First-principles data

Crystal	Symmetry	System	Functional	Result
SrCrP₂O₇	#14	at 600 K	r2SCAN+U	frequency below which heat is carried in 100 nm grains (50%) 61 cm-1; frequency below which heat is carried in 100 nm grains (90%) 256 cm-1
Lu2MoO6	I-42m	-	r2SCAN	static dielectric constant 11.7
TiNb₃O₆	#148	-	HSE06 + spin-orbit coupling	undoped conductivity over relaxation time (900 K) 0.0027 ×10¹⁸ per Ω m s
Tl₂SiF₆	#225	-	r2SCAN	rms displacement along one axis at 298 K (Tl) 0.178 Å; rms displacement along one axis at 298 K (Si) 0.154 Å; rms displacement along one axis at 298 K (F) 0.191 Å